Simulation summary

| Crystal | Symmetry | System | Method | Distance from the K atom to its nearest neighbour, P (charge +3) [Å] | Displacement of the K atom from the lattice site (charge +3) [Å] | Distance from the K atom to its nearest neighbour, P (charge 0) [Å] | Displacement of the K atom from the lattice site (charge 0) [Å] | Distance from the K atom to its nearest neighbour, P (charge -1) [Å] | Displacement of the K atom from the lattice site (charge -1) [Å] |
|---|---|---|---|---|---|---|---|---|---|
| indium aluminum phosphide (InAl3P4) | P-43m, no. 215 | K_In center, ordered alloy | r2SCAN | 3.03 | 0.95 | 2.80 | 0.58 | 2.74 | 0.45 |